* 4H-SiC [P6_3mc], B_Si–Cl_C center, 4H host, C1-symmetric defect of net charge 0: RPBE at r²SCAN's lattice mean separation of the defect's boron atom from 3 neighbouring carbon atoms 1.644 Å